First-principles data

amorphous HfO2 with 6.7 OH per nm², then modified (added HCl: 0.8 per nm²), recoil ejection of HfCl from the surface, kick along the outward normal to the group HfCl as a whole, which has 6 Hf-O bonds to the surface and whose Hf lies 3.26 Å below the highest atom, 1.19 nm² cell at 0 K, one trajectory after a recoil of 20.41 eV, the departing fragment being the kicked atoms with any ligands that hung on them, less any that have broken away
functional: r2SCAN molecular dynamics
remark: may be off, as the trajectory didn't conserve energy well; a learned potential made the glass
maximum restoring force on the departing fragment: 8.51 eV/Å
fragment rise at F_max: 0.79 angstrom